Computed values

[GGA-PBE] VSe2, sheet: electron affinity = 5.29 eV
[HSE] TiPtS2Se2, sheet: electron affinity = 4.87 eV
[r²SCAN] HfPt2SSe5, sheet (remark: doubtful): electron affinity = 4.81 eV
[WC] Pb2SSe, sheet, -0.75% biaxial strain in its plane (remark: doubtful): electron affinity = 3.13 eV
[GGA-PBEsol] PtS2, atomically thin sheet: electron affinity = 4.54 eV
[PBE+U] Cr4S3OBr4, atomically thin sheet, +1% in-plane biaxial strain (remark: doubtful): electron affinity = 5.38 eV
[revPBE+D3(BJ)] BiSb5Se3Te6, atomically thin sheet, uniaxially strained by +1.5% along a shortest lattice vector: electron affinity = 4.32 eV
[GGA-PBEsol] In3TeSeS, sheet: electron affinity = 4.21 eV
[r²SCAN+D3(BJ)] Ga2SeS, atomically thin sheet (remark: doubtful): electron affinity = 3.72 eV
[GGA-PBEsol] WMo2S4TeSe, atomically thin sheet, +3% in-plane biaxial strain (remark: doubtful): electron affinity = 4.07 eV
[HSE] Sn3S2Se4, atomically thin sheet (remark: doubtful): electron affinity = 4.92 eV
[r²SCAN] CdCl2, atomically thin sheet, +1% in-plane biaxial strain: electron affinity = 3.76 eV
[rSCAN] CdI2, atomically thin sheet: electron affinity = 3.83 eV
[HSE06@PBE] In3Ga3Se4Te2, atomically thin sheet: electron affinity = 4.07 eV
[HSE] Zn2SSe, sheet (remark: doubtful): electron affinity = 4.60 eV
[LDA] SnO, atomically thin sheet, +3% uniaxial strain along the shortest lattice vector, other dimensions fixed: electron affinity = 2.82 eV